DFT results

[LDA] SrCaHf2O6 in P4/mmm: mean electron effective mass = 0.47 m_e
[PBE+U] tetragonal O6PbSnTi2 in P4/mmm, #123, under 3 GPa pressure (remark: doubtful): mean electron effective mass = 0.71 m_e
[AM05] cubic CdMg3O4 in Pm-3m, #221, under biaxial strain of -1.5% in the (111) plane: mean electron effective mass = 0.26 m_e
[PBE] orthorhombic O7Sc3Ta in C2221, #20, under biaxial strain of -0.8% in the (010) plane: mean electron effective mass = 1.68 m_e
[r²SCAN] triclinic Al2InSb3 in P1, #1, uniaxial [001] strain of +4.5%, laterally clamped: mean electron effective mass = 0.06 m_e
[PBE+D3(BJ)] NaCl-type BrLi, under 0.5 GPa pressure: mean electron effective mass = 0.35 m_e
[PBE] cubic K2NbO6Sb in Fm-3m, #225: mean electron effective mass = 0.34 m_e
[PBE] tetragonal CaNa5P3Sr in I-4m2, #119: mean electron effective mass = 0.16 m_e
[PBE] GeSi3O8 in C2, -0.5% biaxial strain in the (001) plane: mean electron effective mass = 0.62 m_e
[r2SCAN+D3(BJ)] trigonal Ga4S3Se5Tl4 in P3m1, #156: mean electron effective mass = 0.07 m_e
[PBEsol] AlAsO4 in P3121: mean electron effective mass = 0.50 m_e
[PBE] monoclinic BaO6SrTi2 in Pm, #6: mean electron effective mass = 0.76 m_e
[PBE] MgGeN2 in P21/c, +2% biaxial strain in the (010) plane: mean electron effective mass = 0.22 m_e
[r²SCAN] tetragonal BaO6SrZr2 in P4/mmm, #123, under biaxial strain of +1% in the (001) plane: mean electron effective mass = 0.52 m_e
[PBE] orthorhombic AlIn3N6Sc2 in Fmmm, #69, shear strain of +2.25% between the [010] and [001] directions: mean electron effective mass = 0.12 m_e
[LDA] ilmenite NaO3Sb: mean electron effective mass = 0.38 m_e
[LDA] LiBiO3 in R-3: mean electron effective mass = 0.35 m_e
[LDA] trigonal Hf2S7SeSn2 in P3m1, #156: mean electron effective mass = 0.42 m_e
[PBE] tetragonal AsMnNa in P4/nmm, #129 (remark: doubtful: the gap is so narrow that the bands may be inverted): mean electron effective mass = 1.82 m_e
[r2SCAN+D3(BJ)] monoclinic GaSe in C2/m, #12: mean electron effective mass = 0.30 m_e; vs lab value: GaSe (phase not stated): electron mass = 1.6 m_e (along c)
[PBEsol] CdInAlO4 in R3m, -2% uniaxial strain along [11-20] (remark: doubtful: the differences between the cells may be largely numerical noise or rounding): mean electron effective mass = 0.22 m_e
[GLLB-SC] monoclinic Ge5Si11 in Pm, #6, under biaxial strain of -0.5% in the (001) plane: mean electron effective mass = 0.27 m_e
[TPSS] tetragonal Al2S2Te in I41md, #109: mean electron effective mass = 0.48 m_e
[PBE+D3(BJ)] As2S3 in C2/m: mean electron effective mass = 0.32 m_e